Bi2K3(021) slab in #15 / r2SCAN+rVV10 / work function φ 2.9 eV